With HSE06 hybrid DFT, we obtain for a sheet of Pt3TeS4Se a calculated widest gap near the Fermi level of 2.199 eV and a calculated gap between filled and empty levels of 2.199 eV.